low-cristobalite SiO2 (101) facet terminated by single silanols at 4.9/nm², N atom (in C6H18HfN3OZn; bonded to 2 C, Zn and Hf) of the adsorbed product of the step Zn-O-H* + Hf(NMe2)4 → Zn-O-Hf(NMe2)3* + HNMe2 (earlier: ZnMe2 binds at O-H and loses Me as CH4, then H2O replaces the grafted group's Me with OH, releasing CH4), coverage 0.61 per nm² by HSE06 ΔSCF on r2SCAN+rVV10 geometries (remark: its lab check passed, but had no case like this; the product may have lower forms) → BE(N 1s) relative to E_vac of the surface prior to adsorption (single-line experimental calibration) 404.41 eV
β-Si3N4(0001) with 6.0 NH2 and 6.0 NH per nm², N atom (in C4H12NSi; bonded to 2 C and Si) of the adsorbed product of the step N-H* + SiH2(NEt2)2 → N-SiH2(NEt2)* + HNEt2, coverage 0.67 per nm² by r2SCAN ΔSCF on r2SCAN+rVV10 geometries (remark: its lab check passed, but had no case like this; the product may have lower forms) → BE(N 1s) relative to E_vac of the surface prior to adsorption (single-line experimental calibration) 402.53 eV, ΔBE(N 1s) vs. the substrate peak 2.11 eV, initial-state N 1s chemical shift referenced to the substrate signal 1.43 eV, final-state relaxation term in BE(N 1s) − BE(substrate N 1s) 0.68 eV